DFT results

compound, space group, system, functional, remark, result
"substrate-free Hf0.5Zr0.5O2 film 6 cation layers thick, cut parallel to the (110) plane of the monoclinic P21/c crystal", -, "plane-by-plane Hf/Zr ordering, uncovered surfaces", r2SCAN+rVV10, this method missed its lab check, "cation interlayer relaxation Δd_1,2 vs. bulk (counted from the surface inward, top and bottom averaged) -17.4 %; cation interlayer relaxation Δd_2,3 vs. bulk (counted from the surface inward, top and bottom averaged) 8.6 %; cation interlayer relaxation Δd_3,4 vs. bulk (counted from the surface inward, top and bottom averaged) -8.7 %"
Zn-substituted wurtzite BeO (41.7% cation-site substitution), -, "no applied stress, one SQS realization with cell contents Be28Zn20O48, uniformly poled (one domain)", DFT-LDA, not checked against measurements, "piezoelectric stress constant e33 0.90 C/m2; piezoelectric stress constant e31 -0.47 C/m2; piezoelectric stress constant e15 -0.30 C/m2; thin-film piezoelectric stress constant e31,f (clamped) -0.78 C/m2"
4H-SiC, P63mc, "C on Si's site next to interstitial H, 4H polytype, charge 0, spin 1/2, on the hexagonal site of Si, about Cs symmetry, nucleus: C with 1 C at 1.57 Å and 3 Si at 1.91 to 2.00 Å, 1.57 Å from the atom with the most spin", HSE06 hybrid DFT, -, ¹³C hyperfine A-tensor eigenvalue closest to zero -21.2 MHz; A(¹³C) principal value (second largest in magnitude) -21.8 MHz; largest-magnitude principal component of the carbon-13 HFC tensor -23.2 MHz; core-polarization correction to the ¹³C Fermi-contact hyperfine coupling 2.58 MHz
"Si0.5Ge0.5(100)-(2×1), with one F on each dimer atom", -, "etch step (*Ge)2(*GeF)SiF + F(g) → (*Ge)2SiF2 + *GeF• (F• breaking the Si-Ge dimer bond, from the Si side), four-coordinate silicon site, initial bond distances 1.59 Å to fluorine and 2.38, 2.39 and 2.46 Å to germanium, 1.22 nm² cell", r2SCAN+rVV10, this method missed its lab check on barriers; no saddle was found; one random arrangement of the alloy; semilocal DFT tends to lower or remove radicals' barriers, activation barrier relative to the initial state 0.00 eV
non-crystalline Si3N4 functionalized with NH2 at 4.3 groups/nm² and NH at 4.3 groups/nm², -, "Al atom (bonded to 2 C and Cl, and to N of the surface) of intact adsorbed AlMe2Cl, adsorption density 0.86 nm⁻²", PBEsol ΔSCF on r2SCAN+rVV10 geometries, "its lab check passed, but had no case like this; one small patch, and a learned potential made the glass; the surface is metastable, as it has a lower form; its calibration, in a metal, may not carry over", "E_B(Al 2p3/2) (adsorbate-free surface E_vac = 0, calibrated to one experimental line) 76.90 eV"
amorphous InGaZnO4 of low density (5.24 g/cm³), -, "Ga atom (bonded to 4 O; 3.56 Å from the defect) at interstitial H (charge -1; as H on metal; nearest metals Zn at 1.6 Å, Zn at 1.7 Å, Ga at 2.7 Å, Zn at 3.1 Å and In at 3.1 Å)", r2SCAN meta-GGA, such values missed their lab check; a learned potential made the glass; usually not the lowest form at this charge, ⁷¹Ga QCC (C_Q) 11.3 MHz; quadrupolar asymmetry 0.49
SiO2 on Si0.75Ge0.25(001) strained to Si, -, "Si dangling bond (backed by two Si and one Ge, a centre of the Pb family) near the interface, 0.9 Å into the Si0.75Ge0.25 from interface 1, total charge 0, reaction: Si• + NH3 → Si-NH2 + H", LC-ωPBE, "one path at one site in one model; the bonds that change differ from those named; the released atom ends up bonded, not free; may include a change elsewhere in the stack; not checked against measurements", energy of the transition state with respect to the neutral dangling bond plus free NH3 0.96 eV
T-phase (P42/nmc) ZrO2 (112) film with 7 layers of metal ions and vacuum on both sides, -, "Miller indices referred to a 3.6 × 3.6 × 5.2 Å cell, clean surface", one-shot HSE06 on r2SCAN+rVV10 orbitals and geometries, not checked against measurements, "E_surf (mean of both faces) 1.54 J/m2; E_rel (reference: bulk monoclinic P21/c) 603.9 meV per cation; polymorph energy of the bulk from which the slab was cut, measured from the monoclinic (P21/c) bulk 96.6 meV per cation"
slab of Ge(111) whose top-layer atoms are each capped with one Cl, -, "etch step (*Ge)3GeCl + HF(g) → (*Ge)3GeF + HCl(g) (HF replacing Cl), 1.25 nm² supercell", r2SCAN+rVV10, "its k-points omit Γ, so the gap may be too wide", "slab valence band maximum (VBM) including surface states, relative to vacuum, before reaction -6.27 eV; vacuum-aligned LUMO level of the starting slab -4.91 eV; position of the slab's highest occupied electronic level after the step and loss of any gaseous product (vacuum level set to zero) -6.36 eV"
gaseous Mo(SiH3)F5⁻, -, "doublet, anion of: pentafluoro(silyl)molybdenum", ωB97X-D3(BJ), -, molybdenum–silicon distance 2.512 Å; shortest Mo–F bond length (central atom to ligand) 1.858 Å; maximum centre-to-ligand Mo–F distance 1.931 Å; minimum F-Mo-F angle 78 degrees; ∠(F–Mo–F)_max 170 degrees; F-Mo-Si bond angle (min.) 68 degrees
single Ru-for-Pt substitution 1.0 Å under the terminating Si plane of PtSi(011), -, axes chosen so that b < a < c, rev-vdW-DF2, -, z(Ru) − z(top atoms of clean surface) -0.96 Å; shift of Ru from its lattice site 0.03 Å; shortest Ru–Si distance 2.31 Å; AIM atomic charge q_Ru -0.77 e; maximal displacement magnitude among host atoms 0.18 Å
gas-phase dissociation CH2NHMe⁺ → CH2=NH⁺ + CH3, -, parent molecule: methylaminomethyl radical, ωB97M-V//ωB97X-D3(BJ), not checked against measurements, ΔE_diss(0 K) 4.89 eV
bond scission of adsorbed CH3NCH that gives CH3NC* and H* on molybdenum (111), -, -, optB88-vdW//rev-vdW-DF2, not checked against measurements, reaction energy for separately adsorbed reactants and products -0.38 eV
electron-induced dipolar dissociation of gaseous RuO3F2 into O⁻ and RuO2F2⁺, -, -, ωB97M-V//ωB97X-D3(BJ), not checked against measurements; spin-contaminated, minimum energy thermochemically required for the reaction at 0 K 11.11 eV
(2×2) phase of fcc-site O on Ir(111) at 1/4 ML coverage, -, "S atom (bonded to 2 H, and to Ir of the surface) of intact adsorbed H2S, adsorption density 0.98 nm⁻²", PBEsol ΔSCF on r2SCAN+rVV10 geometries, -, S 2p3/2 core-level binding energy relative to E_F (calibrated against one experimental peak) 163.78 eV
gas-phase reaction SiI3N(C(CH3)(NCH3))(CH3) → CH3NC(CH3)NCH2 + SiHI3, -, -, r2SCAN-D4//PBE0-D3(BJ), not checked against measurements, Δ_rH(298 K) 215.1 kJ/mol
"bare, unpassivated (10-10) AlN", -, "C atom (bonded to 3 H and N; one of 2 alike) of intact adsorbed SiMe3(NMe2), adsorption density 1.08 nm⁻²", PBEsol ΔSCF on r2SCAN+rVV10 geometries, "its lab check passed, but had no case like this; at best metastable, as a reacted form is lower", "E_B(C 1s) (adsorbate-free surface E_vac = 0, calibrated to one experimental line) 290.85 eV"
gaseous OsH, -, name: osmium monohydride, binary-encounter-Bethe (BEB) theory on Hartree-Fock orbitals with an ωB97M-V threshold, not checked against measurements; Hartree-Fock's electronic state may differ from DFT's, electron-impact TICS at 70 eV 6.53 Å²; electron-impact TICS at 100 eV 6.20 Å²; electron-impact TICS at 200 eV 4.83 Å²; electron-impact TICS at 500 eV 2.83 Å²; electron-impact TICS at 1000 eV 1.72 Å²
6 In atoms clustered on an α-cristobalite SiO2(101) surface having 4.9 single surface hydroxyls (one OH per Si) per nm², -, "most favorable adsorption geometry found, cluster unreacted with the surface", HSE06+D3(BJ)//r2SCAN+rVV10, the same calculation in r2SCAN+rVV10 missed its lab check, energy released per atom when isolated adatoms aggregate into the cluster (positive if exothermic) 0.95 eV; mean adsorption energy per atom relative to free atoms (positive = exothermic) 1.71 eV
the reaction SiClF3* → SiF3* + Cl* on Mo/Si-terminated tetragonal MoSi2(110), -, -, RPBE//rev-vdW-DF2, -, "transition-state level on the energy profile, with the gas-phase reactant as zero 0.72 eV"
"Cu (111), bare", -, "tetrakis(tert-butoxo)hafnium adsorbed on a full inhibitor layer of butanethiol (bound by BuSH → C4H9S* + ½ H2; 6.1 per nm²), 1.48 nm² surface unit cell, gas-phase pressure of 10 Pa", transition-state theory on r2SCAN+rVV10, not checked against measurements; with estimated vibrations, "log10 θ_eq of the intact molecule at 250 °C, neglecting reactions -12.4"
carbon-doped oxide (SiCOH) with one CH3 for every three Si (amorphous Si30C10O55H30 model), -, "reaction Si-O + H2 → Si-H + H-O of one molecule with one Si-O bond, at a typical Si–O–Si linkage of 132°, breaking bond 1.61 Å, target Si bonded to 4 O, leaving O to 2 Si", transition-state theory on r2SCAN+rVV10, not checked against measurements; the glass is a bond-switching model; no tunnelling or back reaction, "log10 of the attempt frequency in s⁻¹ at 25 °C, including the zero-point energy factor 9.5; log₁₀ of the elementary-step rate constant in s⁻¹ once the molecule has reached the bond, at 400 °C -10.8; log10 per-bond rate (s⁻¹, equilibrated with 1 bar of gas, 400 °C) -13.8; log10 of the attempt frequency in s⁻¹ at 400 °C, including the zero-point energy factor 9.6; log₁₀ of the elementary-step rate constant in s⁻¹ once the molecule has reached the bond, at 900 °C -2.2; log10 per-bond rate (s⁻¹, equilibrated with 1 bar of gas, 900 °C) -5.2"
amorphous 2:1:2 indium-gallium-zinc oxide, -, "Zn atom (bonded to 4 O; 2.91 Å from the defect) at interstitial H (charge -1; as a hydroxyl; nearest metals Ga at 2.4 Å, Zn at 2.4 Å, Zn at 2.6 Å, Zn at 2.7 Å and Zn at 2.9 Å)", r2SCAN meta-GGA, "such values missed their lab check; a learned potential made the glass; metals trap two of the electrons, and in HSE06 such forms are almost never as stable as charge +1; includes a lasting rearrangement of the glass", ⁶⁷Zn C_Q -19.4 MHz; quadrupolar asymmetry 0.52
the gas-phase dissociative ionization e⁻ + SiHFClBr → SiHClBr⁺ + F + 2 e⁻, -, -, r2SCAN-D4//ωB97X-D3(BJ), not checked against measurements, minimum energy thermochemically required for the reaction at 0 K 14.24 eV
180° polarization domain wall with (110) as its wall plane in ferroelectric tetragonal BaTiO3, -, with a and b clamped to SrTiO3, LDA on r2SCAN+rVV10 geometries, not checked against measurements, E_DW 24.2 mJ/m²
gaseous OtBu⁻, -, "singlet, anion of: tert-butoxyl radical", ωB97X-D3(BJ), -, Hirshfeld partial charge of each CH3 moiety -0.12 e; q_Hirshfeld of the C atom not bonded to H -0.06 e; O partial atomic charge (Hirshfeld) -0.56 e
addition WOCl4(g) + SiH4(g) → WH(SiH3O)Cl4(g), -, -, ωB97X-D3(BJ), -, molar reaction entropy Δ_rS at T = 298 K and p = 1 bar -126.6 J/(mol K); zero-point energy correction to the reaction enthalpy 10.7 kJ/mol
diamond cubic Si, Fd-3m, "tin–fluorine complex (Sn_Si–F_i), charge 0, spin 1/2, about Cs symmetry, nucleus: Sn with 1 F at 2.20 Å and 3 Si at 2.51 Å, part of the defect and with the most spin", PBEsol on HSE06 geometries, this charge is never the stable one; probably depends on the cell's size, Voronoi spin population of the atom 0.115 electrons
He + Au system (two neutral atoms in free space), -, "zero of energy at infinitely separated atoms, lowest electronic state obtained", scalar-relativistic ωB97M-V, not checked against measurements, pair interaction energy at an interatomic distance of 2.4 Å 0.149 eV; pair interaction energy at an interatomic distance of 2.6 Å 0.078 eV; pair interaction energy at an interatomic distance of 2.8 Å 0.038 eV
neutral B–O bond hydrolysis in B(OH)2–OB(OH)2 (B2O3 cluster model) in water, -, "pure water, 3 explicit water molecules added, via the associative pathway", ωB97M-V/SMD//B3LYP-D4, this method missed its lab check, "Gibbs free energy of association of the separated reactants into the reactant complex at 25 °C 8.5 kJ/mol; G_rel of the 1st TS (forming B–O bond, 25 °C, zero at separated reactants) 37.6 kJ/mol; Gibbs free energy of the first intermediate (adduct) relative to the separated reactants at 25 °C 31.2 kJ/mol; G_rel of intermediate 2 (adduct, 25 °C, reference: reactants at infinite separation) 47.7 kJ/mol; ΔG(INT3, adduct) vs. separated reactants at 25 °C 47.9 kJ/mol; ΔG_TS4 relative to the sum of the isolated reactants (B-O scission, T = 25 °C) 49.0 kJ/mol"
gaseous TiCl(NH2)2⁻, -, "triplet, anion of: diamidochlorotitanium", ωB97X-D3(BJ), a ground state's spin is unsure, lowest spin population (Hirshfeld) on an individual amido ligand 0.02; highest Hirshfeld fragment spin population among the amido ligands 0.07
Al3V, I4/mmm, "(101)-oriented surface, outer planes as cut: Al/V/Al/Al at depths of 0.0/0.9/1.7/2.6 Å, axes: 3.8 × 3.8 × 8.3 Å", r2SCAN+rVV10//rev-vdW-DF2, not checked against measurements, work function 4.77 eV